Formula & Space group & Theory & Result & lab value \\
\hline
Hf4Mn3Ir & Pmmm & r²SCAN & saturation magnetic polarisation J_s 0.54 T; spin polarization P at the Fermi energy -45 % & - \\
VFe & Pm-3m & r²SCAN & saturation magnetic polarisation J_s 0.37 T; spin polarization P at the Fermi energy 33 % & saturation moment per atom = 0.49 μB (CuZn type, 0 K, ordered state) \\
Ba4TaP4 & P42/nmc & r2SCAN+rVV10 & saturation magnetic polarisation J_s 0.038 T; spin polarization P at the Fermi energy 55 % & - \\
Y2NbFeSi2 & P-4m2 & r²SCAN & saturation magnetic polarisation J_s 0.21 T; spin polarization P at the Fermi energy 13 % & - \\
TlAgPuBr5 & C2/c & r2SCAN+U & saturation magnetic polarisation J_s 0.20 T & - \\
BaSr7CoFe7O24 & R3m & r2SCAN+U & saturation magnetic polarisation J_s 0.78 T; spin polarization P at the Fermi energy 86 % & - \\
Fe2GaO2(BO3) & Pbam & r2SCAN+U & saturation magnetic polarisation J_s 0.53 T & - \\
Rb3UNp2S6 & C2/m & r2SCAN+rVV10 & saturation magnetic polarisation J_s 0.37 T & - \\
MoMn2Co & Fm-3m & r²SCAN & saturation magnetic polarisation J_s 1.19 T; spin polarization P at the Fermi energy 29 % & - \\
BiCo2O6 & P-31m & r2SCAN+U & saturation magnetic polarisation J_s 0.13 T; spin polarization P at the Fermi energy -100 % & - \\
Ag3Mo2O8 & Cmce & r²SCAN & saturation magnetic polarisation J_s 0.060 T; spin polarization P at the Fermi energy -91 % & - \\
Fe2IrAl & F-43m & r²SCAN & saturation magnetic polarisation J_s 1.26 T; spin polarization P at the Fermi energy -53 % & - \\
V4WS8 & P63/mmc & r²SCAN & saturation magnetic polarisation J_s 0.11 T; spin polarization P at the Fermi energy -64 % & - \\
Mn5S8 & F-43m & r²SCAN & saturation magnetic polarisation J_s 0.43 T; spin polarization P at the Fermi energy 100 % & - \\
Sr2Ti2O5 & Cc & r2SCAN+U & saturation magnetic polarisation J_s 0.18 T & - \\
Ti3AuO & Pm-3m & r²SCAN & saturation magnetic polarisation J_s 0.32 T; spin polarization P at the Fermi energy 56 % & - \\
CeNi2Zn & P63/mmc & r²SCAN & saturation magnetic polarisation J_s 0.035 T; spin polarization P at the Fermi energy 17 % & - \\
GdGaGe2O7 & P21/c & r²SCAN & saturation magnetic polarisation J_s 0.61 T & - \\
CeSb3S6 & P21/m & r2SCAN+rVV10 & saturation magnetic polarisation J_s 0.046 T & - \\
Sc5MgCo4 & P4/mmm & r²SCAN & saturation magnetic polarisation J_s 0.097 T; spin polarization P at the Fermi energy 38 % & - \\
RbRhIO6 & P312 & r²SCAN & saturation magnetic polarisation J_s 0.079 T & - \\
CaNi2(VO)2(PO4)4 & Pmc21 & r2SCAN+U & saturation magnetic polarisation J_s 0.14 T & - \\
FeNi3Pt12 & P4/mmm & r²SCAN & saturation magnetic polarisation J_s 0.48 T; spin polarization P at the Fermi energy -29 % & - \\
Na3Mg2FeO6 & C2/m & r2SCAN+U & saturation magnetic polarisation J_s 0.28 T & - \\